| formula | system | method | remark | result |
|---|---|---|---|---|
| SiF4 adsorbed on a silicon-terminated TaSi2(10-12) slab precovered with 3.9 chlorine atoms per nm² | cell cross-section 1.53 nm^2 | rev-vdW-DF2 | - | q_ads (Bader) -0.05 e; work function change upon adsorption, ΔΦ -0.02 eV; harmonic ν_max of the adsorbate 981 cm^-1 |
| SF6/monoclinic HfO2(001) adsorption system, bare surface | coverage 0.95 × 10¹⁴ cm⁻², molecular state | r2SCAN+rVV10 | the surface is metastable, as it has a lower form | adsorbate net charge from Bader analysis -0.02 e; shift in the local vacuum level above the surface upon adsorption -0.60 eV |
| CH3CH(CH3)OH adsorbed on Ru(0001) precovered with 3.1 Me-amd per nm² | 1.59 nm² cell, Me-amd: N,N'-dimethylacetamidinate | rev-vdW-DF2 | - | q_ads (Bader) -0.01 e; work function change upon adsorption, ΔΦ -0.01 eV; harmonic ν_max of the adsorbate 3637 cm^-1 |
| AlH3(N(CH3)3)/Mo(110) precovered with Cl at a density of 8.0 nm⁻² | cell cross-section 1.12 nm^2 | rev-vdW-DF2 | the layer rearranges into a higher form than its reference, and a lower one may exist; it may split as it lands | q_ads (Bader) 0.40 e; work function change upon adsorption, ΔΦ -1.14 eV; harmonic ν_max of the adsorbate 3062 cm^-1 |
| SiH3 on Co/Si-terminated CoSi(100) with 1.3 iPr-amd nm⁻² preadsorbed | 1.56 nm² cell, iPr-amd: N,N'-diisopropylacetamidinate | rev-vdW-DF2 | - | q_ads (Bader) -0.02 e; work function change upon adsorption, ΔΦ 0.04 eV; harmonic ν_max of the adsorbate 2044 cm^-1 |
| PH3 on Co(0001)-(1×1)-H with H in fcc hollow sites | coverage 1.19 × 10¹⁴ cm⁻², molecular state | r2SCAN+rVV10 | - | adsorbate net charge from Bader analysis 0.21 e; adsorption-induced work function change -0.90 eV; absolute value of the Hirshfeld magnetic moment on the adsorbate 0.00 Bohr magnetons |
| C2H4 on Si0.5Ge0.5(100) whose Si–Ge dimers carry OH on Si and H on Ge, alternating sides along the row | coverage 0.82 × 10¹⁴ cm⁻², molecular state | r2SCAN+rVV10 | one random arrangement of the alloy; at best metastable, as a reacted form is lower in r2SCAN+rVV10 | adsorbate net charge from Bader analysis 0.03 e; shift in the local vacuum level above the surface upon adsorption -0.08 eV |
| SiH3N(CH3)2 on the Si-terminated PtSi(011) surface (axes b < a < c) with a precoverage of 15.8 Si per nm² | cell cross-section 1.58 nm^2 | rev-vdW-DF2 | the surface itself rearranges; the search may have missed a lower arrangement of the layer | q_ads (Bader) -0.02 e; work function change upon adsorption, ΔΦ -0.95 eV; harmonic ν_max of the adsorbate 3034 cm^-1 |
| ZrCl4 on an otherwise clean Au(111) surface | coverage 0.86 × 10¹⁴ cm⁻², molecular state | r2SCAN+rVV10 | the real surface's reconstruction is left out | adsorbate net charge from Bader analysis 0.01 e; adsorption-induced work function change 0.54 eV |
| atomic I adsorbed on Si-terminated tetragonal MoSi2(112) precovered with 6.5 I per nm² | 1.24 nm² cell | rev-vdW-DF2 | the surface itself rearranges; the layer rearranges into a higher form than its reference, and a lower one may exist; the layer has a lower arrangement that the search missed | q_ads (Bader) -0.30 e; work function change upon adsorption, ΔΦ -0.20 eV; harmonic ν_max of the adsorbate 136 cm^-1 |
| CH3CH2I coadsorbed with acac on Rh(111) (acac preadsorbed at 1.9 nm⁻²) | 1.57 nm² cell, acac: acetylacetonate | rev-vdW-DF2 | - | q_ads (Bader) 0.18 e; work function change upon adsorption, ΔΦ -0.30 eV; harmonic ν_max of the adsorbate 3041 cm^-1 |
| O2 adsorbed on clean tetragonal W2N(001) (β-Mo2N type) | coverage 0.68 × 10¹⁴ cm⁻², molecular state | r2SCAN+rVV10 | the program warned about an electronic state; the surface is metastable, as it has a lower form; at best metastable, as a reacted form is lower in r2SCAN+rVV10 | adsorbate net charge from Bader analysis -1.15 e; adsorption-induced work function change 0.32 eV; absolute value of the Hirshfeld magnetic moment on the adsorbate 0.00 Bohr magnetons |